OOH adsorbed on Ru(0001) precovered with 1.9 chd per nm², 1.59 nm² cell, chd: 1,3-cyclohexadiene | rev-vdW-DF2 (remark: this method missed its lab check on clean surfaces; an adsorbed state may be short-lived; a bond is so stretched that an adsorbate may be little more than its pieces; includes a transfer of charge that depends on the cell, and is probably overstated; the clean surface was searched harder than the layer; the clean surface's cell may differ in width) | change in adsorption energy from the clean surface (positive if weaker): 0.19 eV
Mo(PhEt)2 adsorbed on Mo(110) precovered with 9.1 CO per nm², 1.75 nm² cell, PhEt: ethylbenzene | optB88-vdW//rev-vdW-DF2 (remark: the same calculation in rev-vdW-DF2 missed its lab check on clean surfaces; includes a transfer of charge that depends on the cell, and is probably overstated; it binds differently on the clean surface) | change in adsorption energy from the clean surface (positive if weaker): -0.25 eV